Calculated properties

Ba2Ga3Si3In2 (space group C2); DFT (r2SCAN); density of electronic states g(E) within roughly 0.4 eV on either side of the Fermi level 0.310 states/eV per atom
TaMo3CN (space group Cm); optB88-vdW (remark: doubtful: it includes the strain energy of another functional's geometry); E_form -0.41 eV per atom
CsNdO2 (space group R-3m, rhombohedral); DFT-PBEsol; max. atomic spin moment ms 2.833 μB
CHf4N2 (space group I-4m2, tetragonal); DFT (r2SCAN); ρ_calc 13.19 g/cm3; average nearest-neighbor distance 2.239 angstrom; a 4.548 angstrom; c-axis lattice parameter 9.174 angstrom; average Hf-site bond length (first coordination sphere) 2.270 angstrom
HfMgNiPd (space group Cmm2, orthorhombic); optB88-vdW (remark: doubtful: it includes the strain energy of another functional's geometry); E_mix (ref. MgHfPd2 and MgHfNi2, both P4/mmm) 9.316 meV/atom
MoRh2Ru4W (space group Amm2, orthorhombic); DFT-PBEsol; elastic Debye temperature θD 521.3 K
Al6GaP3As4 (space group R3m); GAM; calculated smallest direct gap 1.637 eV
BGa4Sb5 (space group R3m, rhombohedral); hybrid DFT (HSE06); calculated band gap 0.00 eV